Crystal; Symmetry; Case; Method; Remark; Result
the aqueous cleavage of the Zn-O bond of Zn(OH)(H2O)2-OGa(OH)2(H2O) (a cluster model of an oxide of In, Ga, Zn or Sn, such as IGZO or ITO) by HF with H3O⁺; -; 3 further explicit waters, etchant at 1 mol/L, its parts already together, a path on which the metal first binds the new group; B3LYP-D4/C-PCM; "this method missed its lab check; the metal has fewer neighbors than in many solids, so may react far more easily than its film; the metal may hold too few waters; ωB97M-V's barriers on metals are below measured ones; forms with a further bridge, which can be much lower, were left out"; free-energy increase ΔG at 25 °C between the two states identified by ωB97M-V as setting the barrier 23.7 kJ mol⁻¹
HCHO(ads) → CH2(ads) + O(ads) on Si-terminated TaSi2(10-12); -; -; optB88-vdW//rev-vdW-DF2; "not checked against measurements; the surface itself rearranges"; reaction energy with each species adsorbed separately -1.37 eV
gas-phase reaction AlMe2Ph → AlMe2 + Ph; -; -; ωB97M-V//PBE0-D3(BJ) in PySCF; not checked against measurements; bond dissociation enthalpy (BDE) at 298 K 402.5 kJ mol⁻¹
zincblende GaAs; -; C-on-As substitution paired with a H interstitial defect (C_As–H_i), in its lowest form at each charge; DD-r2SCAN; -; "lowest principal value of the force dipole tensor at defect charge q = 0 (positive when it dilates the crystal) -7.9 eV; intermediate eigenvalue of the elastic dipole tensor in charge state 0 (positive for lattice expansion) -7.9 eV; maximum eigenvalue of the elastic dipole tensor P_ij for q = 0 (positive = expansive) -0.1 eV"
gas-phase reaction InCl2(Me-amd) → InCl2 + Me-amd; -; Me-amd: N,N'-dimethylacetamidinato; r2SCAN-D4//PBE0-D3(BJ); not checked against measurements; bond dissociation enthalpy (BDE) at 298 K 314.9 kJ mol⁻¹
ScRh6P4; P-6; r2SCAN structure; r2SCAN + Boltzmann transport with a constant relaxation time; "this method missed its lab check on Hall coefficients for a constant mean free path; so anisotropic that a polycrystal's value can lie far from the mean"; "low-field Hall coefficient R_0 for H ∥ a at T = 295 K -9.32 ×10⁻¹⁰ m³/C; initial slope dρ_H/dB of the ordinary Hall resistivity at 295 K for B ∥ c (negative if electron-like) -4.45 ×10⁻¹⁰ m³/C; direction-averaged initial slope dρ_H/dB of the ordinary Hall resistivity at 295 K (negative if electron-like) -7.69 ×10⁻¹⁰ m³/C"
indium atom replacing molybdenum in a free-standing 2H-MoS2 monolayer; -; -; rev-vdW-DF2; not checked against measurements; formation energy when neutral (from solid In and bcc Mo) 5.48 eV
the gas-phase dissociation SiCl2(NH2)2 → SiCl2(NH2) + NH2; -; -; r2SCAN-D4//ωB97X-D3(BJ); not checked against measurements; ΔE_diss(0 K) 4.44 eV
wurtzite-type GaN with yttrium substituted on 4.17% of the cation sites; -; stress-free, one quasi-random Ga46Y2N48 cell; r2SCAN+rVV10; -; "average AIM (Bader) charge of Ga 1.66 e; average AIM (Bader) charge of Y 2.00 e; average AIM (Bader) charge of N -1.68 e"
near-surface diffusion of N away from the bulk in Al/Sc-terminated Al3Sc(111); -; 1.1 N atoms/nm², from its most stable site up to 2.15 Å deep to that on the surface; rev-vdW-DF2; not checked against measurements; "E_a (overall, without ZPE) 0.46 eV; zero-point energy (ZPE) contribution to the activation barrier -0.01 eV; frequency prefactor evaluated at 300 °C 5.8e+12 s⁻¹"
gaseous GeCl2(OEt); -; name: dichloro(ethoxo)germanium; binary-encounter-Bethe (BEB) theory on Hartree-Fock orbitals with an ωB97M-V threshold; not checked against measurements; "total cross section for ionization by electron impact at 10 eV 0.0882 Å²; total cross section for ionization by electron impact at 12 eV 0.279 Å²; total cross section for ionization by electron impact at 15 eV 1.47 Å²; total cross section for ionization by electron impact at 20 eV 4.87 Å²; total cross section for ionization by electron impact at 30 eV 9.93 Å²; total cross section for ionization by electron impact at 50 eV 14.3 Å²"
hexagonal BN; -; C-on-B substitution paired with a H interstitial defect (C_B–H_i), at the measured lattice, charge 0, C3v symmetry, local vibrational mode: the only one, mainly a stretch of C-H; RPBE; -; ω_harm 3062 cm⁻¹